We ran r2SCAN+rVV10 on UCdBr6 (#12) and found that its E_VBM − E_VBM(opposite spin) is 1.26 eV and its onset of opposite-spin states above the bottom of the conduction band is 0.87 eV.
When Mn(SO4)2 (R3) is calculated with r2SCAN+U, the E_VBM − E_VBM(opposite spin) is 0.13 eV and the onset of opposite-spin states above the bottom of the conduction band is 1.87 eV.
When GdCs3P2S8 (#4) is calculated with r2SCAN+rVV10, the E_VBM − E_VBM(opposite spin) is 0.03 eV and the onset of opposite-spin states above the bottom of the conduction band is 0.21 eV.
When MoUCa2O6 (#146) is calculated with r2SCAN+U, the E_VBM − E_VBM(opposite spin) is 1.85 eV and the onset of opposite-spin states above the bottom of the conduction band is 0.21 eV.
When Co7(TeO3)4Br6 (C2/c) is calculated with r2SCAN+U, the E_VBM − E_VBM(opposite spin) is 0.02 eV and the onset of opposite-spin states above the bottom of the conduction band is 0.31 eV.
We ran r2SCAN+U on MgCr3S6O24 (#146) and found that its E_VBM − E_VBM(opposite spin) is 0.55 eV and its onset of opposite-spin states above the bottom of the conduction band is 2.96 eV.
We ran r2SCAN+U on YPuO4 (P4/mmm) and found that its E_VBM − E_VBM(opposite spin) is 0.08 eV and its onset of opposite-spin states above the bottom of the conduction band is 1.26 eV.
We ran r2SCAN+U on CeB2O4F (Pbca) and found that its E_VBM − E_VBM(opposite spin) is 2.95 eV and its onset of opposite-spin states above the bottom of the conduction band is 0.84 eV.
We ran r2SCAN+rVV10 on C9H6Cu3O9 (#11) and found that its E_VBM − E_VBM(opposite spin) is 0.08 eV and its onset of opposite-spin states above the bottom of the conduction band is 0.99 eV.
We ran r2SCAN+U+rVV10 on CrCl3·6H2O (#167) and found that its E_VBM − E_VBM(opposite spin) is 0.00 eV and its onset of opposite-spin states above the bottom of the conduction band is 0.56 eV.
When NpK2CsCl6 (#14) is calculated with r2SCAN+U, the E_VBM − E_VBM(opposite spin) is 2.35 eV and the onset of opposite-spin states above the bottom of the conduction band is 0.64 eV.
We ran r2SCAN+U+rVV10 on IrCrBr6 (#5) and found that its E_VBM − E_VBM(opposite spin) is 0.03 eV and its onset of opposite-spin states above the bottom of the conduction band is 0.77 eV.
We ran r2SCAN+U on PbCd2MnO6 (P21/c) and found that its E_VBM − E_VBM(opposite spin) is 0.02 eV and its onset of opposite-spin states above the bottom of the conduction band is 0.33 eV.
We ran r2SCAN+U on CrTi3Sb2P6O24 (#1) and found that its E_VBM − E_VBM(opposite spin) is 0.06 eV and its onset of opposite-spin states above the bottom of the conduction band is 0.09 eV.
We ran r2SCAN+U on NpBa2Cs2O6 (#12) and found that its E_VBM − E_VBM(opposite spin) is 0.12 eV and its onset of opposite-spin states above the bottom of the conduction band is 0.12 eV.
We ran r2SCAN+rVV10 on PuCdCl6 (#12) and found that its E_VBM − E_VBM(opposite spin) is 0.47 eV and its onset of opposite-spin states above the bottom of the conduction band is 1.08 eV.
We ran r²SCAN on KO8 (#1) and found that its E_VBM − E_VBM(opposite spin) is 1.10 eV and its onset of opposite-spin states above the bottom of the conduction band is 0.17 eV.
When FePtCl6·6H2O (P-1) is calculated with r2SCAN+U+rVV10, the E_VBM − E_VBM(opposite spin) is 1.50 eV and the onset of opposite-spin states above the bottom of the conduction band is 0.00 eV.
We ran r²SCAN on Ir2TlF11 (#72) and found that its E_VBM − E_VBM(opposite spin) is 0.60 eV and its onset of opposite-spin states above the bottom of the conduction band is 2.12 eV.
We ran r2SCAN+U on Co3Ni2Te3O16 (#8) and found that its E_VBM − E_VBM(opposite spin) is 0.11 eV and its onset of opposite-spin states above the bottom of the conduction band is 0.29 eV.
We ran r2SCAN+U on Pu3BaRb4O12 (#148) and found that its E_VBM − E_VBM(opposite spin) is 0.66 eV and its onset of opposite-spin states above the bottom of the conduction band is 0.71 eV.
We ran r2SCAN+rVV10 on C30H22Cl4CuN8O4 (#2) and found that its E_VBM − E_VBM(opposite spin) is 0.06 eV and its onset of opposite-spin states above the bottom of the conduction band is 0.46 eV.
When Eu2As6O11 (P1) is calculated with r²SCAN, the E_VBM − E_VBM(opposite spin) is 3.32 eV and the onset of opposite-spin states above the bottom of the conduction band is 0.00 eV.
When CrCm2SbO7 (Imma) is calculated with r2SCAN+U, the E_VBM − E_VBM(opposite spin) is 0.59 eV and the onset of opposite-spin states above the bottom of the conduction band is 0.07 eV.